KGdSSe in #160 was studied in DFT-r2SCAN, where its lowest optical phonon at the zone centre (negative if imaginary) equals 96.78 cm⁻¹.
TiTa2C in #65 was studied in SG4, where its lowest optical phonon at the zone centre (negative if imaginary) equals 110.7 cm⁻¹.
La4InGaN2 in #187 was studied in DFT-r2SCAN, where its lowest optical phonon at the zone centre (negative if imaginary) equals 26.35 cm⁻¹.
PbGe2SeTe2 in #139 was studied in DFT-PBEsol, where its lowest optical phonon at the zone centre (negative if imaginary) equals -70.38 cm⁻¹.